- MgS2O6·6H2O in P-1, No. 2: r²SCAN+rVV10 density-of-states mass of conduction electrons 1.7 m₀, N_c at 300 K 5.5e+19 cm^-3, energy separation between the two lowest conduction bands 0.52 eV, hole effective mass m_h* 6.2 m₀, density of states effective mass of holes 8.8 m₀, N_V (300 K) 6.6e+20 cm^-3
- Na2Tl2OsO6 in C2/m: r2SCAN density-of-states mass of conduction electrons 0.83 m₀, N_c at 300 K 1.9e+19 cm^-3, energy separation between the two lowest conduction bands 0.56 eV, hole effective mass m_h* 0.17 m₀, density of states effective mass of holes 0.24 m₀, N_V (300 K) 2.9e+18 cm^-3
- Rb2NaHgF6 in I4/m, No. 87: r2SCAN density-of-states mass of conduction electrons 2.5 m₀, N_c at 300 K 1e+20 cm^-3, exchange splitting between the conduction band minima of the two spin channels 4.01 eV, hole effective mass m_h* 6.4 m₀, density of states effective mass of holes 5.2 m₀, N_V (300 K) 2.9e+20 cm^-3
- CuC10O2N2H8S2 in P-1, No. 2: r²SCAN+rVV10 density-of-states mass of conduction electrons 6.3 m₀, N_c at 300 K 4e+20 cm^-3, splitting between the lowest CB and the next like-spin CB 1.07 eV, exchange splitting between the conduction band minima of the two spin channels 1.11 eV, hole effective mass m_h* 6.1 m₀, density of states effective mass of holes 3.7 m₀
- Cs4U(SCN)8 in P4/n, No. 85: r²SCAN+rVV10 density-of-states mass of conduction electrons 5.8 m₀, N_c at 300 K 3.5e+20 cm^-3, splitting between the lowest CB and the next like-spin CB 0.00 eV, exchange splitting between the conduction band minima of the two spin channels 0.80 eV, density of states effective mass of holes 15 m₀, N_V (300 K) 1.5e+21 cm^-3
- Rb2SrTa2O7 in I4/mmm, No. 139: r2SCAN density-of-states mass of conduction electrons 1.1 m₀, N_c at 300 K 3e+19 cm^-3, energy separation between the two lowest conduction bands 0.10 eV, hole effective mass m_h* 3.7 m₀, density of states effective mass of holes 8.5 m₀, N_V (300 K) 6.2e+20 cm^-3
- CaZrO3 (calcium zirconium oxide) in Pbam, No. 55: r2SCAN density-of-states mass of conduction electrons 0.90 m₀, N_c at 300 K 2.1e+19 cm^-3, energy separation between the two lowest conduction bands 0.15 eV, hole effective mass m_h* 2.7 m₀, density of states effective mass of holes 3.8 m₀, N_V (300 K) 1.9e+20 cm^-3
- C28H28CoN2O6 in P-1, No. 2: r²SCAN+rVV10 density-of-states mass of conduction electrons 4.1 m₀, N_c at 300 K 2e+20 cm^-3, splitting between the lowest CB and the next like-spin CB 0.01 eV, exchange splitting between the conduction band minima of the two spin channels 0.02 eV, density of states effective mass of holes 14 m₀, N_V (300 K) 1.3e+21 cm^-3
- CeTaO4Br in C2/m: r2SCAN density-of-states mass of conduction electrons 21 m₀, N_c at 300 K 2.5e+21 cm^-3, energy separation between the two lowest conduction bands 0.00 eV, hole effective mass m_h* 1.2 m₀, density of states effective mass of holes 8.3 m₀, N_V (300 K) 6.1e+20 cm^-3
- LiAg2RhBr6 in R3, No. 146: r²SCAN+rVV10 density-of-states mass of conduction electrons 9.0 m₀, N_c at 300 K 6.7e+20 cm^-3, energy separation between the two lowest conduction bands 0.08 eV, hole effective mass m_h* 2.1 m₀, density of states effective mass of holes 5.4 m₀, N_V (300 K) 3.1e+20 cm^-3
- K2Sc2TeS6 in C2/m, No. 12: r²SCAN+rVV10 density-of-states mass of conduction electrons 13 m₀, N_c at 300 K 1.1e+21 cm^-3, energy separation between the two lowest conduction bands 0.00 eV, hole effective mass m_h* 1.3 m₀, density of states effective mass of holes 4.2 m₀, N_V (300 K) 2.1e+20 cm^-3
- CrAmTeO6 in P-31c: r²SCAN+U density-of-states mass of conduction electrons 13 m₀, N_c at 300 K 1.1e+21 cm^-3, splitting between the lowest CB and the next like-spin CB 0.00 eV, hole effective mass m_h* 20 m₀, density of states effective mass of holes 13 m₀, N_V (300 K) 1.1e+21 cm^-3
- In3PTe3 in Pmn21, No. 31: r²SCAN+rVV10 density-of-states mass of conduction electrons 0.10 m₀, N_c at 300 K 7.9e+17 cm^-3, energy separation between the two lowest conduction bands 0.57 eV, hole effective mass m_h* 0.52 m₀, density of states effective mass of holes 1.3 m₀, N_V (300 K) 3.9e+19 cm^-3
- MgSn2Te3 in Fddd, No. 70: r²SCAN+rVV10 density-of-states mass of conduction electrons 0.42 m₀, N_c at 300 K 6.7e+18 cm^-3, energy separation between the two lowest conduction bands 0.10 eV, hole effective mass m_h* 0.32 m₀, density of states effective mass of holes 0.88 m₀, N_V (300 K) 2.1e+19 cm^-3
- CsTlRe2O8 in P-3m1, No. 164: r²SCAN+rVV10 density-of-states mass of conduction electrons 4.7 m₀, N_c at 300 K 2.5e+20 cm^-3, energy separation between the two lowest conduction bands 0.04 eV, hole effective mass m_h* 3.6 m₀, density of states effective mass of holes 6.4 m₀, N_V (300 K) 4.1e+20 cm^-3
- Ca2TiMoO6 in P21/c, No. 14: r²SCAN+U density-of-states mass of conduction electrons 2.4 m₀, N_c at 300 K 9.3e+19 cm^-3, splitting between the lowest CB and the next like-spin CB 0.20 eV, hole effective mass m_h* 5.7 m₀, density of states effective mass of holes 7.0 m₀, N_V (300 K) 4.7e+20 cm^-3
- Ba3As2 in R-3c: r²SCAN+rVV10 density-of-states mass of conduction electrons 0.27 m₀, N_c at 300 K 3.5e+18 cm^-3, energy separation between the two lowest conduction bands 1.06 eV, hole effective mass m_h* 1.9 m₀, density of states effective mass of holes 6.0 m₀, N_V (300 K) 3.7e+20 cm^-3
- K3IrF6 in P21/c, No. 14: r2SCAN density-of-states mass of conduction electrons 9.6 m₀, N_c at 300 K 7.5e+20 cm^-3, energy separation between the two lowest conduction bands 0.00 eV, density of states effective mass of holes 45 m₀, N_V (300 K) 7.6e+21 cm^-3, energy separation ΔE to the next valence band 0.00 eV
- Na6PdCl8 in Fm-3m: r2SCAN density-of-states mass of conduction electrons 3.7 m₀, N_c at 300 K 1.8e+20 cm^-3, splitting between the lowest CB and the next like-spin CB 0.05 eV, hole effective mass m_h* 3.8 m₀, density of states effective mass of holes 4.3 m₀, N_V (300 K) 2.2e+20 cm^-3
- Rb3Y3NpTe8 in R-3m, No. 166: r²SCAN+rVV10 density-of-states mass of conduction electrons 6.2 m₀, N_c at 300 K 3.8e+20 cm^-3, splitting between the lowest CB and the next like-spin CB 0.00 eV, exchange splitting between the conduction band minima of the two spin channels 1.11 eV, hole effective mass m_h* 1.1 m₀, density of states effective mass of holes 1.5 m₀
- C28H34CuN4O6 in P-1, No. 2: r²SCAN+rVV10 density-of-states mass of conduction electrons 13 m₀, N_c at 300 K 1.1e+21 cm^-3, splitting between the lowest CB and the next like-spin CB 1.37 eV, exchange splitting between the conduction band minima of the two spin channels 1.36 eV, density of states effective mass of holes 11 m₀, N_V (300 K) 8.8e+20 cm^-3
- MgMn2S4 in I41/amd, No. 141: r2SCAN density-of-states mass of conduction electrons 0.92 m₀, N_c at 300 K 2.2e+19 cm^-3, splitting between the lowest CB and the next like-spin CB 0.12 eV, hole effective mass m_h* 0.97 m₀, density of states effective mass of holes 2.1 m₀, N_V (300 K) 7.6e+19 cm^-3
- OsBr2F2 in Cmmm: r²SCAN+rVV10 density-of-states mass of conduction electrons 4.6 m₀, N_c at 300 K 2.5e+20 cm^-3, splitting between the lowest CB and the next like-spin CB 0.13 eV, hole effective mass m_h* 1.3 m₀, density of states effective mass of holes 2.2 m₀, N_V (300 K) 8.1e+19 cm^-3
- K2PbNpO6 in Fm-3m: r2SCAN density-of-states mass of conduction electrons 4.5 m₀, N_c at 300 K 2.4e+20 cm^-3, splitting between the lowest CB and the next like-spin CB 0.13 eV, density of states effective mass of holes 38 m₀, N_V (300 K) 6e+21 cm^-3, VB1–VB2 splitting in the spin channel of the VBM 0.36 eV
- Eu2H2IBr in P4mm, No. 99: r²SCAN+rVV10 density-of-states mass of conduction electrons 0.45 m₀, N_c at 300 K 7.5e+18 cm^-3, splitting between the lowest CB and the next like-spin CB 0.64 eV, exchange splitting between the conduction band minima of the two spin channels 0.44 eV, hole effective mass m_h* 41 m₀, density of states effective mass of holes 34 m₀
- Li2NpMoO6 in R3, No. 146: r2SCAN density-of-states mass of conduction electrons 6.2 m₀, N_c at 300 K 3.8e+20 cm^-3, splitting between the lowest CB and the next like-spin CB 0.02 eV, hole effective mass m_h* 45 m₀, density of states effective mass of holes 28 m₀, N_V (300 K) 3.8e+21 cm^-3
- (N2H5)(BF4) in C2/c, No. 15: r²SCAN+rVV10 density-of-states mass of conduction electrons 1.1 m₀, N_c at 300 K 2.8e+19 cm^-3, energy separation between the two lowest conduction bands 0.41 eV, hole effective mass m_h* 8.4 m₀, density of states effective mass of holes 10 m₀, N_V (300 K) 8.2e+20 cm^-3
- Na2NiS2 in Cmc21, No. 36: r2SCAN density-of-states mass of conduction electrons 3.4 m₀, N_c at 300 K 1.5e+20 cm^-3, energy separation between the two lowest conduction bands 0.11 eV, hole effective mass m_h* 3.2 m₀, density of states effective mass of holes 4.6 m₀, N_V (300 K) 2.5e+20 cm^-3
- AgCd2GaSe2S2 in Cm, No. 8: r²SCAN+rVV10 density-of-states mass of conduction electrons 0.15 m₀, N_c at 300 K 1.5e+18 cm^-3, energy separation between the two lowest conduction bands 1.56 eV, hole effective mass m_h* 0.56 m₀, density of states effective mass of holes 1.0 m₀, N_V (300 K) 2.6e+19 cm^-3
- Sn2MoO6 in P42/mnm, No. 136: r²SCAN+U density-of-states mass of conduction electrons 15 m₀, N_c at 300 K 1.4e+21 cm^-3, splitting between the lowest CB and the next like-spin CB 0.00 eV, hole effective mass m_h* 5.7 m₀, density of states effective mass of holes 7.4 m₀, N_V (300 K) 5e+20 cm^-3
- Ca11Mn2N10 in Cm, No. 8: r2SCAN density-of-states mass of conduction electrons 2.8 m₀, N_c at 300 K 1.1e+20 cm^-3, splitting between the lowest CB and the next like-spin CB 0.08 eV, exchange splitting between the conduction band minima of the two spin channels 0.59 eV, hole effective mass m_h* 5.2 m₀, density of states effective mass of holes 2.8 m₀
- C9H9Br2CuN2 in C2/m, No. 12: r²SCAN+rVV10 density-of-states mass of conduction electrons 6.6 m₀, N_c at 300 K 4.3e+20 cm^-3, energy separation between the two lowest conduction bands 0.24 eV, hole effective mass m_h* 14 m₀, density of states effective mass of holes 19 m₀, N_V (300 K) 2.1e+21 cm^-3